Computed values

[r2SCAN+rVV10] tetragonal Cs2TlBiF6 (I4/m): energy relative to competing phases = 25 meV/atom
[DFT-r2SCAN] cubic MgIr2Al (Fm-3m): energy relative to competing phases = -2 meV/atom, density of states at the Fermi level = 0.23 per eV per atom
[DFT-r2SCAN] AgMgF5 (C2/c): energy relative to competing phases = 112 meV/atom, crystal binding energy relative to isolated atoms = 3.48 eV per atom
[r2SCAN+rVV10] orthorhombic AlSeCl (Pnma): energy relative to competing phases = -3 meV/atom
[r2SCAN+rVV10] monoclinic HgCdSiTe4 (Pc): energy relative to competing phases = 2 meV/atom
[r2SCAN+rVV10] tetragonal CsBaP (P4/nmm): energy relative to competing phases = 49 meV/atom
[r2SCAN+rVV10] PbBrCl3 (P-1): energy relative to competing phases = 31 meV/atom
[HSE06+D3] monoclinic Hg2CdCl4 (C2/m): energy relative to competing phases = 39 meV/atom
[DFT-r2SCAN] LiGe2As3 (Cc): energy relative to competing phases = 33 meV/atom
[DFT-r2SCAN] monoclinic tantalum oxyphosphate (TaO(PO4)) (Cc): energy relative to competing phases = 20 meV/atom
[r2SCAN+rVV10] triclinic SbAsI4Br2 (P1): energy relative to competing phases = 16 meV/atom
[DFT-r2SCAN] LaRu (Pnma): energy relative to competing phases = 77 meV/atom, density of states at the Fermi level = 0.52 per eV per atom
[DFT-r2SCAN] orthorhombic Nd2TiO2Se3 (Cmcm): energy relative to competing phases = 35 meV/atom
[DFT-r2SCAN] CaSiP2 (P212121): energy relative to competing phases = 7 meV/atom
[rev-vdW-DF2] Li2B3N3Br2 (P321): energy relative to competing phases = 29 meV/atom
[DFT-r2SCAN] tetragonal Cs2ZnSnSe4 (I-42m): energy relative to competing phases = 45 meV/atom